At the rev-vdW-DF2 level, Al(CH3CH(CH2)CH3)Cl2 adsorbed on Al-terminated NiAl(100) shows an adsorption-induced change in zero-point energy of 0 eV, a Bader charge on the adsorbate (net) of -1.32 e, a work function change upon adsorption at one adsorbate per 1.0 nm² of -0.10 eV and a highest-frequency harmonic mode of the adsorbate of 3000 1/cm.

At the rev-vdW-DF2 level, Al(CH3CH(CH2)CH3)2Cl adsorbed on Al-terminated D023-ZrAl3(110) (remark: some starts fell apart, so it may be short-lived) shows an adsorption-induced change in zero-point energy of -0.01 eV, a Bader charge on the adsorbate (net) of -1.02 e, a work function change upon adsorption at one adsorbate per 2.45 nm² of -0.07 eV and a highest-frequency harmonic mode of the adsorbate of 3002 1/cm.

According to rev-vdW-DF2, CH3C(CH2)OH on η2-CuAl(001) with mixed Al/Cu termination (cell axes ordered b < c < a) has an adsorption-induced change in zero-point energy of -0.02 eV, a Bader charge on the adsorbate (net) of -1.51 e, a work function change upon adsorption at one adsorbate per 1.23 nm² of -0.30 eV and a highest-frequency harmonic mode of the adsorbate of 3516 1/cm.